[r2SCAN] O4V3 in I4_1/amd: crystal density = 4.80 g/cm3, formation energy with respect to competing phases = 8 meV/atom
[r2SCAN+rVV10] KMoO6V in Cm: shear modulus G = 31 GPa, Young's modulus = 77 GPa
[r2SCAN+rVV10] B2TeS2 in P-1: formation energy per atom = -0.37 eV/atom
[r2SCAN] NO5ScY2Zr in R3m: magnetic moment = 0.00 Bohr magnetons per atom
[r2SCAN+U] Mn3O4 in Pbcm: maximum local moment m_max = 4.21 μ_B, magnetization = 0.00 T, energy change from FM to the most stable non-FM ordering = -30 meV per magnetic atom [lab value: Mn3O4 (body-centred tetragonal, I41/amd): saturation magnetisation 0.274 T (0 K); Mn3O4 (hausmannite, I41/amd): ordered moment 3.05 μB (for Mn, 29 K, octahedral B site)]
[r2SCAN+U+rVV10] F7FeSe in R3c: maximum local moment m_max = 4.07 μ_B, magnetization = 0.00 T, energy change from FM to the most stable non-FM ordering = -85 meV per magnetic atom
[r2SCAN+rVV10] BaZnTi2N4 in Pc: magnetic moment = 0.00 Bohr magnetons per atom
[r2SCAN] Fe16ScTi3Zr4 in R3m: magnetic moment = 1.15 Bohr magnetons per atom